Computed values

When spinel iron chromium sulfide (under an applied pressure of 10 GPa) is calculated with DFT (PBEsol) (remark: doubtful: the average over energy may be far from the value at the Fermi level itself, and can even change the other way), the DOS within ~0.4 eV of E_F is 0.546 states/eV per atom and the spin polarization near the Fermi level is 71.44 %.
We ran r2SCAN meta-GGA on Pd4FePt3 in I4/mmm and found that its highest spin moment of any atom is 3.610 Bohr magnetons.
When PdZnPb8 in No. 21 ((010) biaxial strain, ε = +0.8%) is calculated with DFT (PBEsol) (remark: doubtful: the k-mesh, or the interpolation on it, may be too coarse), the DOS within ~0.2 eV of E_F is 0.512 states/eV per atom.
When Mn2SnSi in No. 187 is calculated with DFT-LDA, the highest spin moment of any atom is 1.726 Bohr magnetons.
We ran DFT (PBEsol) on SnGeSi2O8 in No. 71 (under an applied pressure of 9 GPa) and found that its a is 5.710 Å, its b-axis lattice constant is 6.077 Å, its unit-cell edge length c is 6.222 Å, its mass density is 5.776 g cm⁻³, its average nearest-neighbour interatomic distance is 1.806 Å and its minimum distance from O to its nearest neighbors is 1.758 Å.
We ran r2SCAN meta-GGA on BaCaTi2O6 in No. 38 and found that its volume per atom is 12.2 Å³/atom.
We ran DFT (PBE) on V4C3N in No. 221 (remark: doubtful: it includes the strain energy of another functional's geometry) and found that its formation energy from the elements is -0.57 eV per atom.
When Sn2PbSi2 in R3m is calculated with SevenNet-0 (machine-learned potential), the C44 is 10.39 GPa, the Voigt-Reuss-Hill Poisson ratio ν_VRH is 0.387, the polycrystalline longitudinal elastic wave velocity v_l is 3.416 km/s, the transverse acoustic velocity v_T in polycrystalline form is 1.469 km/s and the Debye characteristic temperature from elastic data is 157.8 K.